Simulation summary

Task: estimate the DD-r²SCAN result for an oxygen vacancy in HfSiO4 (I4_1/amd, no. 141) (net spin moment: 1 μB for charge +1, 0 μB for charge 0) (remark: one charge is never the lowest (negative U); such values missed their lab check).
Answer: lattice relaxation energy in charge state +1, starting from the relaxed structure of charge state 0 1.51 eV, Huang–Rhys factor on the q = +1 potential energy surface, starting from the q = 0 structure 43, effective phonon frequency ħΩ for charge state +1 in the +1/0 configuration coordinate diagram 30 meV, lattice relaxation energy in charge state 0, starting from the relaxed structure of charge state +1 1.51 eV, Huang–Rhys factor on the q = 0 potential energy surface, starting from the q = +1 structure 41 and effective phonon frequency ħΩ for charge state 0 in the +1/0 configuration coordinate diagram 32 meV

Q: What does HSE06 ΔSCF on r²SCAN+rVV10 geometries give for a Cl atom (in Cl2Sn; bonded to Sn, and to Si of the surface; one of 2 alike) of reacted SnCl4 (split into Cl2Sn (on Si) and 2 × Cl (on Si)) on bare Si(100) slab with p(2×2) dimer buckling (at a coverage of 0.85/nm²) (remark: its lab check passed, but had no case like this; other products may be lower)?
A: The Cl 2p3/2 core ionization energy (relative to the vacuum level of the surface with no adsorbate, calibrated using one experimental peak) is 204.20 eV.

Q: What does transition-state theory on rev-vdW-DF2//r²SCAN+rVV10 give for the reaction Ru(tmm)(CO)3 → Ru(tmm)(CO)2* + CO (Ru(tmm)(CO)3 = tricarbonyl(trimethylenemethane)ruthenium) at a full inhibitor layer of pivalic acid (bound by tBuCOOH + NH2* → C5H9O2* + NH3; 3.4 per nm²), less one molecule per cell, on amorphous Si3N4 with 4.3×10¹⁴ cm⁻² NH2 and 4.3×10¹⁴ cm⁻² NH (1.16 nm² periodic slab, gas held at 10 Pa) (remark: not checked against measurements; an unconfirmed saddle; its edge-sharing tetrahedra may be unusually reactive; one patch of a glass that a learned potential made; the slab has a lower form; with estimated vibrations)?
A: The log10 of the first-order rate constant for reaction of the adsorbed species, in s⁻¹, at 250 °C is -14.3.

Q: What does r²SCAN+rVV10 give for monoclinic Hf0.5Zr0.5O2 (P21/c) alloyed with Si at 6.25% of the metal sites (in-plane lattice fixed to the polar phase's (001) plane at +2% biaxial strain, most stable orientation of this phase, one Hf15Zr15Si2O64 special quasirandom structure) (remark: not checked against measurements)?
A: The smallest pseudocubic lattice constant is 5.105 angstrom, the median of the three pseudocubic lattice parameters is 5.123 angstrom and the longest edge of the pseudocubic cell is 5.400 angstrom.

Task: estimate the HSE06 on r²SCAN geometries result for the (110) antiphase boundary in CdTe (cadmium telluride) (F-43m, no. 216) (offset in-plane from the ideal structure, fixed normal stress giving 3% elongation along the normal, incl. work against it, fault separation d = 31 Å) (remark: not checked against measurements).
Answer: calculated narrowing of the energy gap E_g 0.617 eV, ΔE_v relative to the perfect crystal 0.451 eV, conduction band offset relative to the perfect crystal (positive upward) -0.167 eV and calculated band gap of the unfaulted crystal 1.351 eV

Task: estimate the r²SCAN with HSE06 band edges + a polaron self-interaction correction result for a sodium-on-zirconium substitution in ordered Hf0.5Zr0.5O2 (P-1, no. 2) (ordered alloy) (remark: a charge may not be stable; the host's gap may be too narrow; the carriers probably lie mostly on the host's atoms).
Answer: (2-/-) CTL above the VBM 1.42 eV and (2-/-) CTL below the CBM 3.96 eV

Task: estimate the ωB97M(2)//PBE0-D3(BJ) result for the gas-phase reaction BiI → Bi + I (remark: not checked against measurements; spin-orbit coupling is treated only roughly).
Answer: bond strength as the dissociation enthalpy at T = 298 K 196.7 kJ/mol

Task: estimate the r²SCAN on r²SCAN+rVV10 geometries result for intact adsorbed C2H6 on bare (001) surface of C54-TiSi2 (at a coverage of 0.64/nm²) (remark: the thin slab distorts; the surface is metastable, as it has a lower form).
Answer: work function with the adsorbate present 3.53 eV

Q: What does HSE06 (relaxed in HSE06) give for a water interstitial (H2O or 2 OH) in a-InGaZnO4 (low density, 5.24 g cm⁻³) (at a site beside a void where it rests at charge 0 as two hydroxyls, with O bonded to Zn at 1.99 Å, Zn at 2.04 Å, In at 2.25 Å, and O bonded to Zn at 2.02 Å, In at 2.18 Å, Fermi level at the conduction band minimum, against water vapour) (remark: a learned potential made the glass; not checked against measurements, and a related check on crystals missed; without dispersion; one site in one model)?
A: The defect formation energy, q = 0 is -0.90 eV.

Task: estimate the r2SCAN result for fluorine incorporated in place of oxygen in an amorphous In-Ga-O network (In-to-Ga ratio of 2 to 1) (O site originally coordinated by Ga (1.90 Å) and three In (2.14, 2.20, 2.43 Å), E_F at the CBM, referenced to ½F2 and ½O2) (remark: a learned potential made the glass; not checked against measurements; one site in one model).
Answer: defect formation energy, q = +1 -1.43 eV

Task: estimate the r²SCAN+rVV10 result for the etch step (*Si)GeCl3 → *SiCl + GeCl2(g) (GeCl2 leaving; once the site has reacted with 2 HCl) on Si0.5Ge0.5(100)-(2×1), with one Cl on each dimer atom (at the Ge that starts bonded to Cl at 2.15, Cl at 2.16, Cl at 2.16 and Si at 2.45 Å, whose 2.16 Å bond breaks, whose 2.45 Å bond breaks, 1.22 nm² cell) (remark: this method missed its lab check on desorption; includes the strain of a crowded layer; may include the relief of strain in an etched pit; one random arrangement of the alloy).
Answer: ΔE_r (final state: separated products) 0.21 eV and energy required to desorb the volatile reaction product 0.34 eV

Task: estimate the HISS result for interstitial H near the a-HfO2/a-In3GaZn2O8 interface (depth of 7.0 Å in amorphous In3GaZn2O8 from interface 2, 1 O neighbor(s) in charge state +1, 2 In neighbor(s) in charge state -1, E_F = E_VBM of a-In3GaZn2O8, referenced to molecular H2) (remark: one site in one model; not checked against measurements).
Answer: formation energy (q = +1) -3.43 eV

Q: What does transition-state theory on optB88-vdW//r²SCAN+rVV10 give for the reaction Ru(tmm)(CO)3 → Ru(tmm)(CO)2* + CO* (Ru(tmm)(CO)3 = tricarbonyl(trimethylenemethane)ruthenium) at a full inhibitor layer of pyridine (bound by pyridine → C5H4N* + ½ H2; 4.7 per nm²), less one molecule per cell, on bare W(110) (1.48 nm² cell, gas at 10 Pa) (remark: not checked against measurements; from a constrained structure, not a true saddle; with estimated vibrations)?
A: The log10 of the first-order rate constant for reaction of the adsorbed species, in s⁻¹, at 250 °C is -8.2.

Q: What does RPBE give for Zr substituting for Ni at the Σ3 (111)[1-10] symmetric tilt grain boundary in CsCl-type NiAl (one solute atom per 0.57 nm²) (remark: not checked against measurements)?
A: The Rice-Wang ΔW_sep per solute, most favorable free-surface site on either side of the fracture (< 0 embrittling) is -0.94 eV.

Task: estimate the r²SCAN+rVV10//rev-vdW-DF2 result for SiBr2I2(a) → SiBr2I(a) + I(a) on the Si-terminated (112) face of the tetragonal polymorph of MoSi2 (remark: the same calculation in rev-vdW-DF2 missed its lab check).
Answer: E_TS relative to the gas-phase reactant -1.15 eV

Task: estimate the DD-PBE0 on HSE06 geometries result for a chromium-on-hafnium substitution in monoclinic HfO2 (charge -1, spin 3/2, about C1 symmetry, nucleus: O with 1 Cr at 2.09 Å and 3 Hf at 2.13 to 2.24 Å, 2.09 Å from the atom with the most spin).
Answer: ¹⁷O hyperfine coupling (A_xx + A_yy + A_zz)/3 2.22 MHz, electron–nuclear dipolar coupling constant T for ¹⁷O (A∥ = A_iso + 2T) 0.77 MHz, C_Q(¹⁷O) -1.77 MHz and net spin within the atom's Voronoi cell 0.008 electrons